Computed values

1. Ni2Si in Pnma, F migration by the interstitial mechanism: r²SCAN (remark: not checked against measurements) diffusion barrier along [010] without ZPE correction 0.35 eV, Em along [010] (with ZPE) 0.35 eV
2. TiSi (titanium monosilicide) in Pnma, orthorhombic, diffusion of interstitial F: r²SCAN (remark: not checked against measurements) diffusion barrier along [010] without ZPE correction 0.79 eV, Em along [010] (with ZPE) 0.78 eV
3. IrSi in Pnma, N migration by the interstitial mechanism: r²SCAN (remark: not checked against measurements; reaching this path from the most stable site may cost more) diffusion barrier along [010] without ZPE correction 1.23 eV, Em along [010] (with ZPE) 1.19 eV